DFT results

RbMnCrSe3 (space group P21/m, monoclinic) was studied in r2SCAN, where its mean spins with what they induce (Mn) equals 4.64 μB and its mean spins with what they induce (Cr) equals 2.9 μB. Within r2SCAN, La9In2Ga (space group P4/mmm) is found to have a mean Bader charge (La) of 0.57 e, a mean Bader charge (In) of -1.72 e and a mean Bader charge (Ga) of -1.68 e.